Simulation summary

## tetragonal Ni2CuB2 in P4/mbm
r2SCAN results
bare plasma frequency ωpl: 4.86 eV
Fermi velocity vF (rms): 4.97 ×10⁵ m/s
resistivity–mean free path product (ρλ): 10.7 ×10⁻¹⁶ Ω m²
lowest plasma frequency ωp: 4.19 eV
maximum plasma frequency: 5.98 eV
ρ0λ along the best axis: 7.12 ×10⁻¹⁶ Ω m²